Q: What does DFT (r2SCAN) give for VGe in P213?
A: The electronic density of states near the Fermi level (within about 0.2 eV) is 0.489 states/eV per atom, the G_VRH is 78.76 GPa, the modulus of elasticity (Hill average) is 204.4 GPa, the second-order elastic constant C11 is 287.4 GPa, the second-order elastic constant C12 is 108.5 GPa and the second-order elastic constant C44 is 72.36 GPa.

Q: What does rev-vdW-DF2 give for trigonal Sc2Se in P-3m1?
A: The electronic density of states near the Fermi level (within about 0.2 eV) is 0.986 states/eV per atom.

Q: What does DFT-PBEsol give for tetragonal La4Al2O in I4/mmm?
A: The electronic density of states near the Fermi level (within about 0.2 eV) is 0.960 states/eV per atom, the G_VRH is 13.33 GPa, the modulus of elasticity (Hill average) is 37.07 GPa, the second-order elastic constant C11 is 113.0 GPa, the second-order elastic constant C12 is 33.88 GPa and the second-order elastic constant C13 is 38.46 GPa.

Q: What does MS-B86bl give for TiAl3-type Pd3In?
A: The electronic density of states near the Fermi level (within about 0.2 eV) is 0.457 states/eV per atom and the Fermi velocity averaged over the Fermi surface is 5.744 10⁵ m/s.

Task: estimate the DFT (r2SCAN) result for TaIrCoCu in F-43m.
Answer: electronic density of states near the Fermi level (within about 0.2 eV) 0.339 states/eV per atom, Fermi velocity averaged over the Fermi surface 3.181 10⁵ m/s, G_VRH 63.20 GPa, modulus of elasticity (Hill average) 175.3 GPa, second-order elastic constant C11 283.5 GPa and second-order elastic constant C12 244.3 GPa

Experimentally, unstrained CrS (C2/c) has an ordered moment of 3.4 μB (for Cr, 77 K).
Q: What does PBEsol+SOC give for hexagonal chromium(II) sulfide in P6_3/mmc ((0001)-plane biaxial strain: +2.4%)?
A: The electronic density of states near the Fermi level (within about 0.2 eV) is 0.766 states/eV per atom, the largest atomic spin magnetic moment is 2.422 μ_B and the maximum on-site orbital magnetic moment (absolute value) is 0.017 μ_B.

Task: estimate the optB88-vdW result for TiNi4Al5 in P4/mmm (+2% biaxial strain in the (001) plane, other dimensions held).
Answer: electronic density of states near the Fermi level (within about 0.2 eV) 0.506 states/eV per atom

Q: What does DFT (r2SCAN) give for tetragonal Nb2Mo5 in I4/mmm (+0.8% [110] uniaxial strain)?
A: The electronic density of states near the Fermi level (within about 0.2 eV) is 0.508 states/eV per atom, the E_strained − E_unstrained is 0.758 meV atom⁻¹ and the applied uniaxial stress (σ > 0 for tension) is 1.836 GPa.